| crystal | symmetry | system | theory | remark | result | measured |
|---|---|---|---|---|---|---|
| orthorhombic Zn3SSeTe | Imm2, orthorhombic | (100) slab, 4.0 Å film | PET-OMAD-S (machine-learned potential) | - | specific surface energy 0.3 J m⁻² | - |
| NbGe | P213 | - | r²SCAN | - | density of states within about 0.2 eV of the Fermi energy 0.437 states/eV per atom | - |
| Rb$_{3}$NiO$_{2}$ | P4$_{1}$2$_{1}$2 | neutral point defect V$_\text{Rb}$ (4-fold site), 24-site supercell, all Δμ = 0 relative to the elemental phases | r²SCAN+rVV10 | - | defect formation energy 0.7 eV | - |
| RuNi$_{4}$Al$_{5}$ | C2/m | - | r²SCAN+rVV10 | - | density of states within about 0.2 eV of the Fermi energy 0.467 states/eV per atom | - |
| TaW6Mo | Cmmm | Pb substituting for Mo, 1 in 4 | BEEF-vdW | doubtful: it includes the strain energy of another functional's geometry | substitution energy 3.7 eV | - |
| NaHgPbSb | F$\bar{4}$3m | point defect Bi$_\text{Sb}$, 1 out of 8 | GGA-PBEsol | - | substitution energy -0.1 eV | - |
| Os$_{2}$B$_{3}$ | P6$_{3}$/mmc | - | BEEF-vdW | - | formation enthalpy -0.2 eV/atom | - |
| Fe$_{8}$Co | I4/mmm | neutral point defect V$_\text{Fe}$ (next to 8 Fe), in the iron-rich limit, using a cell of 27 atoms | GGA-PBEsol | - | defect formation energy 2.4 eV | - |
| Fr$_{2}$RbGaF$_{6}$ | Fm$\bar{3}$m | neutral point defect V$_\text{Fr}$, supercell size: 30 atoms | GGA-PBEsol | - | total magnetic moment per cell 1 Bohr magnetons; maximum spin magnetic moment on a single atom 0.081 Bohr magnetons | - |
| WPt$_{2}$Ni | - | film, in (100) orientation,, t$_{film}$ ≈ 10 Å, surface ∥ parent {110}_tet, Mn replacing the outermost Ni | GGA-PBEsol | - | work function 5.1 eV | - |
| Hf$_{2}$SnS$_{5}$Se | - | neutral point defect Se$_\text{S}$ (site 2 of 5) in a sheet, supercell size: 27 atoms | HSEsol | doubtful | ionization potential 6.9 eV | - |
| Y4Sc3 | I4/mmm | (101) surface, 3.4 Å film | optPBE-vdW | doubtful: it includes the strain energy of another functional's geometry | specific surface energy 1.2 J m⁻² | - |
| Mg$_{2}$ZnCoF$_{8}$ | P$\bar{1}$ | - | LDA+U | - | net spin moment 0.2 Bohr magnetons per atom | - |
| SrAuBi$_{2}$ | - | film, in (100) orientation,, thickness: approx. 7 Å, indexing: ordered cell, substitution: Ba for outermost Sr | GGA-PBEsol | doubtful | density of states within about 0.2 eV of the Fermi energy 0.608 states/eV per atom | - |
| TaMo$_{2}$BC | Pmc2$_{1}$ | - | GGA-PBEsol | doubtful: the cell and its end members may not have kept one structure | mixing energy relative to TaMo$_{2}$B$_{2}$ and TaMo$_{2}$C$_{2}$ in the P4/mbm structure 49.71 meV atom⁻¹ | - |
| Zn2SiGeP4 | I-4 | - | DFT-LDA | - | volume 19 A^3/atom | - |
| MgNi$_{4}$Ga$_{3}$ (10$\bar{1}$0) | R$\bar{3}$m | film 4.7 angstroms in thickness | GGA-PBEsol | doubtful: the cells may differ in a second way, such as a distortion that only some of them made, so their differences needn't come from the stated change | density of states within about 0.2 eV of the Fermi energy 0.619 states/eV per atom | - |
| La$_{2}$Fe$_{2}$Al$_{2}$C | C2/m | - | BEEF-vdW | - | density of states within about 0.2 eV of the Fermi energy 0.687 states/eV per atom | - |
| Cu$_{2}$Co$_{2}$Cl$_{6}$IBr | P1 | - | HSE | - | net spin moment 0.7 Bohr magnetons per atom | - |
| hafnium diantimonide (101) | I4/mcm | film 9.0 angstroms in thickness | r²SCAN | - | work function 4.9 eV | - |
| LaY$_{4}$ | R$\bar{3}$m | neutral point defect La$_\text{i}$, supercell size: 35 atoms | HSE12s | - | density of states within about 0.4 eV of the Fermi energy 1.315 states/eV per atom | - |
| YCu$_{2}$As$_{2}$ (11$\bar{2}$0) | P$\bar{3}$m1 | film 8.1 angstroms in thickness | DFT-LDA | doubtful: it includes the strain energy of another functional's geometry | specific surface energy 1.1 J m⁻² | - |
| Cr$_{3}$WMo$_{2}$C$_{6}$ | P3m1 | - | PET-OMat-S (machine-learned potential) | - | C$_{44}$ 256.8 GPa; Poisson's ratio (Hill) 0.212 | - |
| Mg2CdZnO4 | P3m1 | - | SOGGA | - | electron effective mass m* 0.23 m_0 | - |
| InGa$_{6}$P$_{4}$As$_{3}$ | Cm | neutral point defect V$_\text{P}$ (site 2 of 4), 42-site supercell, all Δμ = 0 relative to the elemental phases | r²SCAN+D3(BJ) | - | defect formation energy 3.9 eV | - |
| ordered Mg$_{0.8}$Zn$_{0.2}$In (101) | P4/mmm | film 12.6 angstroms in thickness | GGA-PBEsol | - | work function 3.8 eV | - |
| Au$_{2}$HgGeS$_{4}$ | Pmn2$_{1}$ | - | r²SCAN | doubtful | harmonic average of the effective mass of holes over crystal directions 0.803 m_0 | - |
| Cu$_{2}$Al$_{2}$S$_{3}$Se | C2 | point defect Co$_\text{Cu}$, 1 out of 8 | r²SCAN | - | substitution energy 0.6 eV | - |
| cadmium titanium oxide | Pmc2$_{1}$ | - | HSE | - | calculated largest energy gap near the Fermi level 3.962 eV; calculated ε(lowest unoccupied) − ε(highest occupied) 3.962 eV | CdTiO3 (phase not stated): band gap = 2.8 eV |
| Pt$_{4}$Pd$_{3}$Al | I4/mmm | neutral point defect Al$_\text{Pd}$ (next to 4 Pd and 8 Pt), supercell size: 32 atoms | HSE | - | density of states within about 0.4 eV of the Fermi energy 0.624 states/eV per atom | - |
| CoPtNi$_{2}$Al$_{2}$ (110) | P4mm | film 8.0 angstroms in thickness | r²SCAN | - | net spin moment 0.3 Bohr magnetons per atom | - |
| CdHg$_{2}$Te$_{3}$ (110) | F222 | film 4.5 angstroms in thickness | GGA-PBEsol | - | ⟨d$_{NN}$⟩ 2.825 Å; vertical distance between the film's topmost and bottommost nuclei 4.762 Å; shortest interatomic distance 2.728 Å | - |